Simulation summary

| Crystal | Functional | Remark | Valence band offset of the film with respect to the substrate [eV] | Conduction band offset of the film with respect to the substrate [eV] | lab value |
|---|---|---|---|---|---|
| AlInAs2 (001) (P-4m2) [zincblende (100)]/CdGeAs2 (100) (I-42d) heterojunction, lattice match 4 | r2SCAN+rVV10 with dielectric-dependent hybrid r2SCAN band edges | not checked against measurements | -0.32 | 0.81 | - |
| Si3Ge (110) (P-4m2) [diamond structure (100)]/NaH (100) (Fm-3m) heterojunction | r2SCAN+rVV10 with HSE06 band edges | - | 3.04 | -1.03 | - |
| R-3m KPrS2(0001) on P-3m1 SrZn2P2(0001) | r2SCAN+rVV10 with HSE06 band edges | 4f levels left out | 0.86 | 2.49 | - |
| P63/mmc AgCoO2(0001) on R-3c InF3(01-12) | r2SCAN+rVV10 with HSE06 band edges | - | 4.05 | 0.41 | - |
| Pca21 HfO2(210) on R-3c InF3(01-12) | r2SCAN+rVV10 with HSE06 band edges | - | 2.92 | 2.52 | - |
| 4H SiC (10-10)/SiSe2 (100) (Ibam) heterojunction | r2SCAN+rVV10 with HSE06 band edges | - | -0.06 | 0.43 | - |
| CdGeAs2 (100) (I-42d)/MgGeAs2 (100) (I-42d) heterojunction, lattice match 2 | r2SCAN+rVV10 | not checked against measurements | 0.36 | -0.73 | - |
| CdTe (100) (F-43m)/InGaSb2 (001) (P-4m2) [zincblende (100)] heterojunction, lattice match 4 | r2SCAN+rVV10 with HSE06 band edges | not checked against measurements | -0.62 | 0.55 | - |
| ScAlN2 (110) (Pmc21) [wurtzite (10-10)]/LaSF (001) (P4/nmm) heterojunction | r2SCAN+rVV10 with HSE06 band edges | - | 0.34 | 2.20 | - |
| I-43d Sc4C3(110) on P-4m2 InGaAs2(100) [zincblende (110)] | r2SCAN+rVV10 with HSE06 band edges | - | 0.83 | 1.24 | - |
| CdTe (110) (F-43m)/Si3N4 (10-10) (P31c) heterojunction | r2SCAN+rVV10 with HSE06 band edges | - | 1.02 | -3.83 | - |
| P-4m2 Si3Ge(110) [diamond structure (100)] on Fd-3m Si(100), fit 2 | r2SCAN+rVV10 with dielectric-dependent hybrid r2SCAN band edges | not checked against measurements | 0.24 | -0.07 | the interface of Si with Si0.75Ge0.25: conduction band offset 20 meV (Si0.75Ge0.25's edge is the higher, film, SiGe compressively strained on unstrained Si, type II, heavily doped, uncertainty at least 60 meV, X-ray photoelectron spectroscopy); the interface of Si0.75Ge0.25 with Si: valence band offset 0.13 eV (Si0.75Ge0.25's edge is the higher) |
| Pr2O2S (0001) (P-3m1)/Ge (111) (Fd-3m) heterojunction | r2SCAN+rVV10 with HSE06 band edges | 4f levels left out | -1.00 | 2.20 | - |
| P-3m1 BaMg2Sb2(10-11) on P42/mmc PtS(110) | r2SCAN+rVV10 with HSE06 band edges | - | 0.29 | -0.11 | - |
| ScN (100) (Fm-3m)/GaN (10-10) (P63mc) heterojunction | HSE06 | this method missed its lab check | 1.24 | -1.05 | - |
| WS2 (0001) (P63/mmc)/Mg2Sn (111) (Fm-3m) heterojunction | r2SCAN+rVV10 with HSE06 band edges | - | -1.43 | 0.04 | - |